Calculated properties

Task: estimate the r2SCAN result for grain-boundary self-diffusion of Cu along the Σ5 (310)[001] STGB in fcc Cu (remark: this method missed its lab check).
Answer: activation energy including any defect formation (along [001]) 0.62 eV, activation energy including any defect formation (along [1-30]) 0.99 eV and activation energy in the easiest direction minus the bulk's -1.35 eV